Simulation summary

Crystal  Symmetry  Method  Remark  Energy of mixing from PtAgBi2 and PtCuBi2 in the P-3m1 structure [meV/atom]
Pt$_{2}$CuAgBi$_{4}$  P2/m  optB88-vdW  doubtful: it includes the strain energy of another functional's geometry  13.15